Relaxed structures from a DFT study of Cl on Se's site next to P on Se's site in WSe2 (P63/mmc); 2H polytype, at the measured lattice

They can include metastable forms, forms that only their symmetry keeps from distorting, and reference structures, such as a clean host or a free molecule. Many lattices were held, and may come from another functional. Learned potentials proposed many of the starting structures, and made any amorphous part.

A supercell with the defect (1 Cl, 1 P, 46 Se and 24 W atoms), relaxed in r2SCAN:
72
Lattice="-9.846 5.6846 0 -9.846 -5.6846 0 3.282 0 12.96" pbc="T T T"
Se -8.199 -4.742 1.576
Se -13.122 -1.899 1.575
Se -9.839 -1.9 1.575
Se -6.558 -1.901 1.575
Se -3.272 -1.898 1.577
Se -14.763 0.943 1.576
Se -11.481 0.943 1.576
Se -8.199 0.944 1.576
Se -4.916 0.943 1.575
Se -1.634 0.938 1.578
Se -9.84 3.787 1.577
Se -6.56 3.785 1.574
W -9.836 -3.795 3.243
W -6.557 -3.795 3.243
W -14.763 -0.952 3.241
W -11.479 -0.951 3.241
W -8.196 -0.951 3.241
W -4.914 -0.951 3.241
W -1.631 -0.953 3.248
W -13.119 1.891 3.242
W -9.838 1.893 3.242
W -6.556 1.893 3.241
W -3.273 1.891 3.241
W -8.196 4.734 3.243
Se -8.198 -4.745 4.913
Se -13.122 -1.899 4.907
Se -9.838 -1.898 4.907
Se -6.556 -1.9 4.908
Se -3.276 -1.9 4.91
Se -14.762 0.943 4.908
Se -11.479 0.943 4.908
Se -8.197 0.944 4.907
Se -4.916 0.945 4.907
Se -1.633 0.944 4.91
Se -9.834 3.787 4.914
Se -6.559 3.787 4.912
Se -9.828 -3.801 8.056
Se -6.594 -3.805 8.055
Se -14.801 -0.954 8.056
Se -1.621 -0.954 8.055
Se -11.493 -0.945 8.054
Se -8.21 -0.941 8.056
Se -4.93 -0.941 8.053
Se -13.135 1.899 8.054
Se -9.847 1.929 8.054
Se -6.569 1.928 8.056
Se -3.286 1.899 8.058
P -8.207 4.742 8.151
W -8.213 -4.77 9.716
W -13.136 -1.892 9.723
W -9.851 -1.892 9.723
W -6.572 -1.892 9.722
W -3.288 -1.891 9.722
W -14.782 0.949 9.718
W -1.638 0.946 9.718
W -11.493 0.953 9.721
W -8.211 0.961 9.718
W -4.93 0.953 9.724
W -9.819 3.814 9.713
W -6.601 3.811 9.718
Cl -8.211 4.742 11.339
Se -9.848 -3.791 11.386
Se -6.571 -3.791 11.383
Se -14.779 -0.938 11.384
Se -11.491 -0.943 11.386
Se -8.209 -0.937 11.384
Se -4.926 -0.942 11.387
Se -1.641 -0.943 11.384
Se -13.135 1.898 11.383
Se -9.848 1.905 11.382
Se -6.576 1.904 11.386
Se -3.28 1.896 11.385

A supercell with the defect (1 Cl, 1 P, 46 Se and 24 W atoms), relaxed in HSE06:
72
Lattice="-9.846 5.6846 0 -9.846 -5.6846 0 3.282 0 12.96" pbc="T T T"
Se -8.196 -4.743 1.589
Se -13.119 -1.9 1.589
Se -9.836 -1.9 1.589
Se -6.554 -1.901 1.589
Se -3.271 -1.899 1.591
Se -14.76 0.942 1.59
Se -11.478 0.943 1.589
Se -8.196 0.944 1.589
Se -4.913 0.943 1.589
Se -1.631 0.94 1.591
Se -9.837 3.786 1.591
Se -6.556 3.785 1.588
W -9.833 -3.795 3.243
W -6.555 -3.795 3.243
W -14.76 -0.953 3.242
W -11.476 -0.952 3.242
W -8.193 -0.952 3.242
W -4.912 -0.951 3.243
W -1.629 -0.953 3.248
W -13.117 1.89 3.242
W -9.835 1.892 3.243
W -6.553 1.892 3.242
W -3.271 1.891 3.242
W -8.194 4.733 3.244
Se -8.196 -4.745 4.901
Se -13.119 -1.9 4.895
Se -9.835 -1.898 4.895
Se -6.554 -1.901 4.896
Se -3.273 -1.901 4.897
Se -14.76 0.943 4.896
Se -11.477 0.942 4.896
Se -8.195 0.943 4.895
Se -4.913 0.945 4.896
Se -1.63 0.944 4.898
Se -9.832 3.787 4.902
Se -6.556 3.786 4.9
Se -9.829 -3.801 8.069
Se -6.598 -3.806 8.067
Se -14.807 -0.956 8.068
Se -1.621 -0.954 8.067
Se -11.496 -0.945 8.065
Se -8.213 -0.941 8.067
Se -4.932 -0.94 8.065
Se -13.138 1.899 8.065
Se -9.849 1.931 8.067
Se -6.573 1.93 8.07
Se -3.29 1.899 8.069
P -8.209 4.743 8.155
W -8.215 -4.768 9.72
W -13.14 -1.892 9.721
W -9.853 -1.892 9.722
W -6.575 -1.892 9.72
W -3.289 -1.891 9.72
W -14.783 0.949 9.717
W -1.641 0.947 9.718
W -11.496 0.954 9.719
W -8.214 0.96 9.718
W -4.933 0.955 9.723
W -9.822 3.814 9.717
W -6.603 3.811 9.722
Cl -8.214 4.743 11.316
Se -9.854 -3.789 11.373
Se -6.57 -3.789 11.37
Se -14.779 -0.937 11.372
Se -11.494 -0.942 11.371
Se -8.212 -0.938 11.371
Se -4.93 -0.943 11.371
Se -1.646 -0.941 11.371
Se -13.138 1.898 11.369
Se -9.851 1.902 11.37
Se -6.579 1.901 11.375
Se -3.283 1.897 11.372

A supercell with the defect (1 Cl, 1 P, 46 Se and 24 W atoms), relaxed in PBEsol:
72
Lattice="-9.846 5.6846 0 -9.846 -5.6846 0 3.282 0 12.96" pbc="T T T"
Se -8.193 -4.742 1.575
Se -13.116 -1.898 1.574
Se -9.832 -1.9 1.574
Se -6.551 -1.9 1.574
Se -3.267 -1.898 1.579
Se -14.757 0.944 1.575
Se -11.474 0.944 1.575
Se -8.193 0.946 1.575
Se -4.909 0.944 1.574
Se -1.628 0.939 1.579
Se -9.833 3.788 1.578
Se -6.554 3.786 1.573
W -9.829 -3.794 3.246
W -6.551 -3.794 3.245
W -14.757 -0.952 3.244
W -11.472 -0.951 3.243
W -8.19 -0.95 3.243
W -4.909 -0.95 3.245
W -13.113 1.891 3.245
W -9.832 1.894 3.246
W -6.549 1.894 3.244
W -3.268 1.892 3.244
W -8.19 4.735 3.248
W -1.625 -0.953 3.252
Se -8.192 -4.744 4.921
Se -13.116 -1.898 4.913
Se -9.832 -1.897 4.913
Se -6.551 -1.899 4.914
Se -3.271 -1.9 4.917
Se -14.757 0.943 4.914
Se -11.474 0.943 4.915
Se -8.191 0.944 4.914
Se -4.91 0.946 4.914
Se -1.628 0.945 4.916
Se -9.828 3.788 4.923
Se -6.553 3.787 4.919
Se -6.599 -3.807 8.049
Se -1.627 -0.954 8.05
Se -11.499 -0.946 8.049
Se -4.935 -0.942 8.049
Se -13.139 1.899 8.049
Se -9.852 1.928 8.049
Se -9.835 -3.801 8.05
Se -14.808 -0.955 8.05
Se -8.216 -0.944 8.05
Se -6.576 1.928 8.051
Se -3.294 1.899 8.053
P -8.213 4.742 8.131
W -8.219 -4.772 9.713
W -13.143 -1.892 9.722
W -9.858 -1.893 9.722
W -6.577 -1.893 9.72
W -3.294 -1.892 9.721
W -14.787 0.948 9.715
W -1.644 0.946 9.716
W -11.499 0.952 9.72
W -8.217 0.959 9.715
W -4.936 0.953 9.722
W -9.824 3.814 9.71
W -6.609 3.811 9.715
Cl -8.217 4.742 11.305
Se -9.854 -3.79 11.388
Se -6.577 -3.791 11.384
Se -14.784 -0.939 11.386
Se -11.497 -0.943 11.389
Se -8.215 -0.937 11.386
Se -4.932 -0.943 11.389
Se -1.647 -0.944 11.385
Se -13.142 1.897 11.385
Se -9.854 1.904 11.383
Se -6.581 1.903 11.387
Se -3.285 1.895 11.388

A supercell with the defect (1 Cl, 1 P, 46 Se and 24 W atoms), relaxed in RPBE:
72
Lattice="-9.846 5.6846 0 -9.846 -5.6846 0 3.282 0 12.96" pbc="T T T"
Se -8.199 -4.737 1.553
Se -13.123 -1.894 1.553
Se -9.839 -1.896 1.552
Se -6.557 -1.896 1.554
Se -3.273 -1.893 1.556
Se -14.763 0.948 1.554
Se -11.48 0.949 1.555
Se -4.916 0.948 1.552
Se -1.633 0.944 1.557
Se -8.2 0.95 1.554
Se -9.84 3.792 1.555
Se -6.56 3.791 1.553
W -9.834 -3.789 3.245
W -6.558 -3.791 3.245
W -14.762 -0.947 3.244
W -11.478 -0.947 3.242
W -8.196 -0.946 3.242
W -4.914 -0.945 3.243
W -1.63 -0.949 3.249
W -13.119 1.896 3.244
W -9.837 1.899 3.245
W -6.555 1.898 3.243
W -3.273 1.897 3.243
W -8.196 4.739 3.246
Se -8.198 -4.741 4.941
Se -13.122 -1.894 4.933
Se -9.837 -1.893 4.933
Se -6.557 -1.895 4.932
Se -3.276 -1.895 4.936
Se -14.762 0.948 4.933
Se -11.479 0.947 4.932
Se -8.197 0.949 4.933
Se -1.633 0.949 4.933
Se -4.915 0.95 4.933
Se -9.833 3.793 4.942
Se -6.56 3.791 4.938
Se -9.829 -3.806 8.032
Se -6.594 -3.811 8.029
Se -14.804 -0.96 8.03
Se -11.494 -0.951 8.028
Se -1.62 -0.959 8.029
Se -8.21 -0.947 8.03
Se -4.93 -0.946 8.028
Se -13.134 1.893 8.028
Se -9.846 1.926 8.03
Se -6.571 1.923 8.032
Se -3.287 1.894 8.032
P -8.207 4.737 8.124
W -8.213 -4.773 9.714
W -13.137 -1.897 9.721
W -9.852 -1.897 9.721
W -6.572 -1.898 9.72
W -3.288 -1.896 9.72
W -14.782 0.943 9.716
W -11.493 0.947 9.719
W -4.931 0.949 9.722
W -1.639 0.941 9.717
W -8.211 0.955 9.717
W -9.821 3.809 9.712
W -6.601 3.805 9.716
Cl -8.211 4.738 11.348
Se -9.849 -3.794 11.408
Se -6.569 -3.793 11.406
Se -14.777 -0.945 11.406
Se -11.491 -0.948 11.408
Se -8.208 -0.943 11.406
Se -4.926 -0.948 11.408
Se -1.643 -0.949 11.407
Se -13.135 1.892 11.405
Se -9.85 1.898 11.404
Se -6.573 1.898 11.41
Se -3.28 1.89 11.408
